Computed values

Crystal & Space group & System & Method & Calculated band gap [eV] & measured \\
\hline
Cd4SSe3 & Pm & -0.8% biaxial strain in the (001) plane & r2SCANh & 1.72 & - \\
Cd3Hg3Se2Te4 & Cm, No. 8 & - & rev-vdW-DF2 & 0.00 & - \\
CaSnSeTe & Pmm2, No. 25 & - & HSEsol & 0.46 & - \\
half-Heusler MgAuSn & F-43m & - & HISS & 0.00 & - \\
Ra2SrS3 & Immm & - & optB88-vdW & 2.26 & - \\
Ag2SnSe2Te & Cmc2_1, No. 36 & - & HISS+SOC & 0.95 & - \\
cubic boron arsenide & F-43m, No. 216 & - & HSE & 1.83 & band gap 1.8 eV (approximate value) \\
TlSe-type InGaTe2 & - & - & HISS+SOC & 0.28 & - \\